Computed values

Formula; Space group; lab value; Functional; Result
CsAgHg2I6; P21; -; r2SCAN+rVV10; "density 5.77 g/cm³; energy above competing phases 27 meV/atom; cohesive energy 2.01 eV/atom"
CuWO4; #4; CuWO4 (P-1): density 7.5 g/cm³ (298 K); r2SCAN; "density 7.59 g/cm³; energy above competing phases 86 meV/atom; cohesive energy 5.58 eV/atom"
LiMnFeO3; #9; -; r2SCAN+U; density 3.90 g/cm³
Mg3FeO4; C2/m; -; r2SCAN+U; "density 4.19 g/cm³; energy above competing phases 10 meV/atom"
Ta4Ni11; #12; -; PBE; "density 12.08 g/cm³; energy above competing phases 8 meV/atom; cohesive energy 6.01 eV/atom; states at Fermi level 0.41 per eV per atom"
PbCrSiO5; #2; -; r2SCAN+U; "density 6.47 g/cm³; energy above competing phases 63 meV/atom; states at Fermi level 0.14 per eV per atom"
Sc2Ni2Ga; #71; -; r2SCAN; "density 5.84 g/cm³; energy above competing phases -21 meV/atom; cohesive energy 4.66 eV/atom; states at Fermi level 0.57 per eV per atom"
NaLi2F3; Cmc21; -; r2SCAN; "density 2.28 g/cm³; energy above competing phases 53 meV/atom; cohesive energy 4.19 eV/atom"
BaRh2B2C; #139; -; r2SCAN; "density 7.60 g/cm³; energy above competing phases 225 meV/atom; cohesive energy 5.74 eV/atom; states at Fermi level 0.66 per eV per atom"
NaInSnSe4; #82; -; r2SCAN+rVV10; "density 4.43 g/cm³; energy above competing phases 51 meV/atom; cohesive energy 3.30 eV/atom"
W4IrB4; #12; -; r2SCAN; "density 16.43 g/cm³; energy above competing phases 48 meV/atom; cohesive energy 7.41 eV/atom; states at Fermi level 0.38 per eV per atom"
Li4NiFe3O8; #12; -; r2SCAN; density 4.47 g/cm³